Computed values

DFT (PBE) predicts that Sc₃Hf₃NiGa₂ (No. 189) has a theoretical density of 8.03 g/cm³, a cohesive energy per atom of 5.01 eV/atom and a Fermi-level density of states of 1.32 per eV per atom. r2SCAN+rVV10 gives Ba4NBr4F (I222) a ΔHf of -2.40 eV/atom. r2SCAN+rVV10 gives NIO3 (Pnma) a volume per atom of 17.2 A^3/atom. r2SCAN+rVV10 predicts that Rb₂SiBrF₅ (No. 62) has a theoretical density of 3.69 g/cm³, an energy above the lowest-energy combination of other phases of 35 meV per atom and a cohesive energy per atom of 4.46 eV/atom. DFT (r2SCAN) predicts that Co₂TeO₆ (No. 18) has a ΔHf of -1.13 eV/atom. DFT (r2SCAN) predicts that shandite-type Ni3Pb2Se2 (R-3m) has a theoretical density of 9.39 g/cm³, an energy above the lowest-energy combination of other phases of 115 meV per atom, a cohesive energy per atom of 3.79 eV/atom and a Fermi-level density of states of 0.48 per eV per atom. DFT (r2SCAN) predicts that NaRu₄O₈ (No. 87) has a net spin moment of 0.00 μB per atom. PBE+U predicts that Li₂FeO₃ (No. 9) has a ΔHf of -1.86 eV/atom. r2SCAN+rVV10 predicts that WMoSe4 (Pmma) has a volume per atom of 20.7 A^3/atom. hybrid DFT (HSE06) gives PtPoI₈ (No. 5) a calculated smallest direct gap of 1.57 eV. DFT (r2SCAN) gives orthorhombic LaTiO3 (Pnma) a shear modulus of 74 GPa and an elastic modulus of 194 GPa. DFT (r2SCAN) gives VSe (No. 194) a calculated E_gap of 1.32 eV.